Calculated properties

Task: estimate the r²SCAN+rVV10 result for the etch step (*O)3Si(OCH3) + HF(g) → (*O)3SiF + CH3OH(g) (HF replacing OCH3) on α-cristobalite SiO<sub>2</sub>(101) with 4.9 × 10¹⁴ OCH<sub>3</sub> cm⁻² (simulation box with 1.63 nm² in-plane area).
Answer: Si-F distance at the transition state (a bond that the reaction forms) 2.01 Å, O-H distance at the transition state (a bond that the reaction forms) 1.08 Å, scissile F–H bond length in the transition structure 1.31 Å, scissile Si–O bond length in the transition structure 1.77 Å and lower limit on the imaginary-mode frequency ν<sub>i</sub> at the saddle point 368 1/cm

Q: What does r²SCAN+rVV10 give for the etch step (*Si)(*SiH)2Si• + SF4(g) → (*Si)(*SiH)2SiF + SF3(g) (the dangling bond taking F from SF4) on hydrogen-terminated silicon (110) with one Si-H bond per top-layer atom (simulation box with 1.25 nm² in-plane area)?
A: The Si-F distance at the transition state (a bond that the reaction forms) is 2.31 Å, the scissile F–S bond length in the transition structure is 1.89 Å and the lower limit on the imaginary-mode frequency ν<sub>i</sub> at the saddle point is 219 1/cm.

Q: What does r²SCAN+rVV10 give for the reaction F* + SiMe3* → SiMe3F (ligand's removal by a reducing agent's fragment; following SiMe3F → SiMe3* + F*; the grafted Si is bonded to one Pt of the surface) on adsorbate-free Pt(111) (slab model with a 1.07 nm² lateral cell) (remark: its electronic state is in doubt)?
A: The R(Si-F) in the transition-state geometry, new bond is 2.00 Å, the TS bond length of the Si–Pt bond that is cleaved is 2.51 Å, the TS bond length of the F–Pt bond that is cleaved is 2.07 Å and the minimum possible magnitude of the imaginary frequency at the saddle point is 152 1/cm.